r2SCAN+rVV10 run on a-SiO2 with 4.1 F atoms/nm², etch step (*O)SiF3 + HF(g) + H2O(g) → *OH + H2O(g) + SiF4(g) (HF breaking the last Si-O back bond, with H2O as the proton's relay; once the site has reacted with 1 HF), Si site with initial Si-F bond lengths of 1.56, 1.57 and 1.57 Å and Si-O of 1.61 Å, cleavage of the 1.61 Å bond, 1.45 nm² surface cell (remark: one patch of a glass that a learned potential made; one site of one small amorphous model; the surface is metastable, as it has a lower form) finished: length of the new O-H bond in the product = 0.96 Å